Calculated properties

compound; case; functional; remark; result
amorphous Si3N4 film surface with NH2 and NH site densities of 4.3 and 4.3 nm⁻², respectively; "reaction N-H* + Hf(NMe2)4 → N-Hf(NMe2)3* + HNMe2 (Hf(NMe2)4 = tetrakis(dimethylamido)hafnium) at a full inhibitor layer of trichloro(propyl)silane (bound by Si(nPr)Cl3 + H* → SiC3H7Cl2* + HCl; 2.6 per nm²), lateral cell area 1.16 nm², under 10 Pa of gas"; transition-state theory on ωB97M-V//r2SCAN+rVV10; "not checked against measurements; an unconfirmed saddle; its edge-sharing tetrahedra may be unusually reactive; one patch of a glass that a learned potential made; the separated products may be too high; the slab has a lower form; with estimated vibrations"; "log10 of the net rate per site in s⁻¹, ignoring competing reactions (150 °C) -26.0; log10 of the net rate per site in s⁻¹, ignoring competing reactions (250 °C) -22.3; log10 of the net rate per site in s⁻¹, ignoring competing reactions (350 °C) -19.8"
amorphous Al2O3 with 7.2 OH per nm²; "reaction Ru(tmm)(CO)3 → Ru(tmm)(CO)2* + CO (Ru(tmm)(CO)3 = tricarbonyl(trimethylenemethane)ruthenium) at a full inhibitor layer of bis(dimethylamino)dimethylsilane (bound by SiMe2(NMe2)2 + H* → SiC4H12N* + C2H7N; 1.8 per nm²), less one molecule per cell,, 1.11 nm² cell, gas at 10 Pa"; transition-state theory on r2SCAN+rVV10; "not checked against measurements; an unconfirmed saddle; one patch of a glass that a learned potential made; the slab has a lower form; with estimated vibrations"; "log10 of the net rate per site in s⁻¹, ignoring competing reactions (150 °C) -11.0; log10 of the net rate per site in s⁻¹, ignoring competing reactions (250 °C) -9.0; log10 of the net rate per site in s⁻¹, ignoring competing reactions (350 °C) -7.6"
Cu2O(100) with a bridging OH density of 5.6 nm⁻², as a model of the native oxide on Cu; "reaction [C2H3O2]* + Ru(EtCp)2 → EtCp* + [C2H3O2]Ru(EtCp)* (Ru(EtCp)2 = bis(ethylcyclopentadienyl)ruthenium) at a full inhibitor layer of acetic acid (bound by AcOH + OH* → C2H3O2* + H2O; 5.6 per nm²), less one molecule per cell,, lateral cell area 1.43 nm², under 10 Pa of gas"; transition-state theory on rev-vdW-DF2//r2SCAN+rVV10; "not checked against measurements; from a constrained structure, not a true saddle; the constraint may raise the top; the product can fall back, so it assumes a further step that takes 1 s; with estimated vibrations"; "log10 of the net rate per site in s⁻¹, ignoring competing reactions (150 °C) -43.4; log10 of the net rate per site in s⁻¹, ignoring competing reactions (250 °C) -37.9; log10 of the net rate per site in s⁻¹, ignoring competing reactions (350 °C) -34.1"
SiOCH, modeled as methylated amorphous SiO2 with 2.8 Si-CH3 and 1.4 OH per nm²; reaction O-H* + GeH4 → O-GeH3* + H2, lateral cell area 1.45 nm², under 10 Pa of gas; transition-state theory on r2SCAN+rVV10; "this method missed its lab check on sticking probabilities; one patch of a glass that a learned potential made; the slab may have a lower form"; "log10 of the net rate per site in s⁻¹, ignoring competing reactions (150 °C) -18.5; log10 of the net rate per site in s⁻¹, ignoring competing reactions (250 °C) -14.7; log10 of the net rate per site in s⁻¹, ignoring competing reactions (350 °C) -12.0; log10 of the net rate per site in s⁻¹, ignoring competing reactions (450 °C) -10.1"
amorphous MoO3 with 4.1 OH per nm² (a model of molybdenum's native oxide); reaction O-H* + Hf(NO3)4 → O-Hf(NO3)3* + HNO3, 1.46 nm² cell, gas at 10 Pa; transition-state theory on HSE06-D3(BJ)//r2SCAN+rVV10; "r2SCAN+rVV10 missed its lab check on sticking probabilities; a structure isn't fully relaxed; one patch of a glass that a learned potential made"; "log10 of the net rate per site in s⁻¹, ignoring competing reactions (150 °C) 1.9; log10 of the net rate per site in s⁻¹, ignoring competing reactions (250 °C) 1.4; log10 of the net rate per site in s⁻¹, ignoring competing reactions (350 °C) 1.0; log10 of the net rate per site in s⁻¹, ignoring competing reactions (450 °C) 0.8"
hydroxylated m-ZrO2(-111) with 4.5 bridging OH/nm²; "reaction O-[C4H12NSi]* + Hf(NMe2)4 → O-Hf(NMe2)3* + [C4H12NSi]NMe2* (Hf(NMe2)4 = tetrakis(dimethylamido)hafnium) at a full inhibitor layer of bis(dimethylamino)dimethylsilane (bound by SiMe2(NMe2)2 + H* → SiC4H12N* + C2H7N; 2.3 per nm²), lateral cell area 1.33 nm², under 10 Pa of gas"; transition-state theory on optB88-vdW//r2SCAN+rVV10; "not checked against measurements; from a constrained structure, not a true saddle; the final products' energy is unknown; the reference layer relaxed to a lower form; with estimated vibrations"; "log10 of the net rate per site in s⁻¹, ignoring competing reactions (150 °C) -47.6; log10 of the net rate per site in s⁻¹, ignoring competing reactions (250 °C) -40.1; log10 of the net rate per site in s⁻¹, ignoring competing reactions (350 °C) -35.0"
bare Co(0001); "reaction [C5H7O2]* + Hf(NMe2)4 → NMe2* + [C5H7O2]Hf(NMe2)3* (Hf(NMe2)4 = tetrakis(dimethylamido)hafnium) at a full inhibitor layer of acetylacetone (enol) (bound by Hacac → C5H7O2* + ½ H2; 2.7 per nm²), less one molecule per cell,, 1.47 nm² cell, gas at 10 Pa"; transition-state theory on r2SCAN+rVV10; "not checked against measurements; from a constrained structure, not a true saddle; the product can fall back, so it assumes a further step that takes 1 s; with estimated vibrations"; "log10 of the net rate per site in s⁻¹, ignoring competing reactions (150 °C) -10.0; log10 of the net rate per site in s⁻¹, ignoring competing reactions (250 °C) -11.6; log10 of the net rate per site in s⁻¹, ignoring competing reactions (350 °C) -12.7"
bare TiN(100); "reaction [C6H5S]* + Ru(EtCp)2 → EtCp* + [C6H5S]Ru(EtCp) (Ru(EtCp)2 = bis(ethylcyclopentadienyl)ruthenium) at a full inhibitor layer of benzenethiol (bound by PhSH → C6H5S* + ½ H2; 2.8 per nm²), less one molecule per cell,, 1.78 nm² cell, gas at 10 Pa"; transition-state theory on optB88-vdW//r2SCAN+rVV10; "not checked against measurements; a lower path may exist; from a constrained structure, not a true saddle; its electronic state is in doubt; with estimated vibrations"; "log10 of the net rate per site in s⁻¹, ignoring competing reactions (150 °C) -30.2; log10 of the net rate per site in s⁻¹, ignoring competing reactions (250 °C) -23.8; log10 of the net rate per site in s⁻¹, ignoring competing reactions (350 °C) -19.5"
Si(100)-(2×1), with one NH2 and one H on each dimer, and every NH2 on the same side of the row; reaction Si-H* + aniline → Si-NHPh* + H2, 1.18 nm² cell, gas at 10 Pa; transition-state theory on optB88-vdW//r2SCAN+rVV10; "r2SCAN+rVV10 missed its lab check on sticking probabilities; with estimated vibrations"; "log10 of the net rate per site in s⁻¹, ignoring competing reactions (150 °C) -15.4; log10 of the net rate per site in s⁻¹, ignoring competing reactions (250 °C) -12.7; log10 of the net rate per site in s⁻¹, ignoring competing reactions (350 °C) -10.9; log10 of the net rate per site in s⁻¹, ignoring competing reactions (450 °C) -9.6"
non-crystalline HfO2 with 6.7 surface OH groups per square nanometer; "reaction Hf(NMe2)4 → HfC8H24N4(H)* (in which the surface's O-H bond parts, with what it took from the surface in brackets; Hf(NMe2)4 = tetrakis(dimethylamido)hafnium) at a full inhibitor layer of butanethiol (bound by BuSH + OH* → C4H9S* + H2O; 3.3 per nm²), less one molecule per cell,, lateral cell area 1.19 nm², under 10 Pa of gas"; transition-state theory on rev-vdW-DF2//r2SCAN+rVV10; "not checked against measurements; from a constrained structure, not a true saddle; one patch of a glass that a learned potential made; the product can fall back, so it assumes a further step that takes 1 s; with estimated vibrations"; "log10 of the net rate per site in s⁻¹, ignoring competing reactions (150 °C) -2.4; log10 of the net rate per site in s⁻¹, ignoring competing reactions (250 °C) -5.9; log10 of the net rate per site in s⁻¹, ignoring competing reactions (350 °C) -8.3"
amorphous Si2N2O with 1.7 NH2, 3.4 OH and 3.4 NH per nm²; reaction O-H* + AsH3 → O-AsH2* + H2, 1.18 nm² cell, gas at 10 Pa; transition-state theory on rev-vdW-DF2//r2SCAN+rVV10; "this method missed its lab check on sticking probabilities; its edge-sharing tetrahedra may be unusually reactive; one patch of a glass that a learned potential made; the slab has a lower form; with estimated vibrations"; "log10 of the net rate per site in s⁻¹, ignoring competing reactions (150 °C) -23.7; log10 of the net rate per site in s⁻¹, ignoring competing reactions (250 °C) -19.0; log10 of the net rate per site in s⁻¹, ignoring competing reactions (350 °C) -15.8; log10 of the net rate per site in s⁻¹, ignoring competing reactions (450 °C) -13.4"
bare Mo(110) slab; "reaction InMe3 → InMe2* + Me* (InMe3 = trimethylindium) at a full inhibitor layer of butanethiol (bound by BuSH → C4H9S* + ½ H2; 5.9 per nm²), less one molecule per cell,, lateral cell area 1.54 nm², under 10 Pa of gas"; transition-state theory on optB88-vdW//r2SCAN+rVV10; "not checked against measurements; from a constrained structure, not a true saddle; other bonds change too; the inhibitors move aside, over an unknown barrier; the top may be a constrained point on the way into the layer; with estimated vibrations"; "log10 of the net rate per site in s⁻¹, ignoring competing reactions (150 °C) -3.8; log10 of the net rate per site in s⁻¹, ignoring competing reactions (250 °C) -3.3; log10 of the net rate per site in s⁻¹, ignoring competing reactions (350 °C) -3.8"